Simulation summary

1. isolated Hg⁰–Hg⁰ atom pair, lowest-lying state found, measured from the free-atom dissociation limit: scalar-relativistic MP2 (remark: not checked against measurements) interaction energy at a separation of 1.4 Å 75.53 eV, interaction energy at a separation of 1.5 Å 50.31 eV, interaction energy at a separation of 1.6 Å 33.18 eV, interaction energy at a separation of 1.8 Å 14.22 eV, interaction energy at a separation of 2 Å 5.986 eV, interaction energy at a separation of 2.2 Å 2.447 eV
2. an isolated pair of neutral Si and Cr atoms, lowest electronic state found, relative to the separate atoms: scalar-relativistic MP2 (remark: not checked against measurements) interaction energy at a separation of 0.15 Å 11459.2 eV, interaction energy at a separation of 0.2 Å 6552.1 eV, interaction energy at a separation of 0.25 Å 4171.4 eV, interaction energy at a separation of 0.3 Å 2806.0 eV, interaction energy at a separation of 0.35 Å 1899.7 eV, interaction energy at a separation of 0.4 Å 1325.7 eV
3. isolated system of one neutral zirconium atom and one neutral antimony atom, lowest-lying state found, measured from the free-atom dissociation limit: scalar-relativistic r2SCAN (remark: not checked against measurements) interaction energy at a separation of 0.8 Å 601.3 eV, interaction energy at a separation of 0.9 Å 374.5 eV, interaction energy at a separation of 1 Å 243.8 eV
4. isolated system of one neutral sulfur atom and one neutral arsenic atom, lowest-lying state found, measured from the free-atom dissociation limit: scalar-relativistic LDA (remark: not checked against measurements) interaction energy at a separation of 0.5 Å 1044.0 eV, interaction energy at a separation of 0.6 Å 575.4 eV, interaction energy at a separation of 0.7 Å 330.8 eV, interaction energy at a separation of 0.8 Å 203.1 eV, interaction energy at a separation of 0.9 Å 130.5 eV, interaction energy at a separation of 1 Å 85.15 eV
5. isolated system of one neutral magnesium atom and one neutral manganese atom, lowest-lying state found, measured from the free-atom dissociation limit: scalar-relativistic CCSD(T) (remark: not checked against measurements) interaction energy at a separation of 0.15 Å 10315.9 eV, interaction energy at a separation of 0.2 Å 5878.5 eV, interaction energy at a separation of 0.25 Å 3708.7 eV, interaction energy at a separation of 0.3 Å 2523.1 eV, interaction energy at a separation of 0.35 Å 1714.0 eV, interaction energy at a separation of 0.4 Å 1185.1 eV
6. isolated system of one neutral silicon atom and one neutral lanthanum atom, lowest-lying state found, measured from the free-atom dissociation limit: scalar-relativistic LDA (remark: not checked against measurements) interaction energy at a separation of 0.25 Å 8237.5 eV, interaction energy at a separation of 0.3 Å 5467.6 eV, interaction energy at a separation of 0.35 Å 3708.9 eV, interaction energy at a separation of 0.4 Å 2583.5 eV, interaction energy at a separation of 0.45 Å 1864.0 eV, interaction energy at a separation of 0.5 Å 1388.4 eV
7. an isolated pair of neutral Re and Pt atoms, lowest electronic state found, relative to the separate atoms: scalar-relativistic r2SCAN (remark: not checked against measurements) interaction energy at a separation of 0.45 Å 7687.5 eV, interaction energy at a separation of 0.5 Å 5384.9 eV, interaction energy at a separation of 0.6 Å 2733.8 eV, interaction energy at a separation of 0.7 Å 1500.8 eV, interaction energy at a separation of 0.8 Å 859.2 eV, interaction energy at a separation of 0.9 Å 505.5 eV
8. an isolated pair of neutral Br and Hf atoms, lowest electronic state found, relative to the separate atoms: scalar-relativistic LDA (remark: not checked against measurements; lacks spin-orbit coupling, which matters here) interaction energy at a separation of 1.1 Å 126.7 eV, interaction energy at a separation of 1.2 Å 82.19 eV, interaction energy at a separation of 1.3 Å 53.30 eV, interaction energy at a separation of 1.4 Å 33.42 eV, interaction energy at a separation of 1.5 Å 20.19 eV, interaction energy at a separation of 1.6 Å 11.27 eV